rhombohedral PtSO (#160) | PET-OMat-S+D3(BJ) (machine-learned potential) | volume 16.6 Å³/atom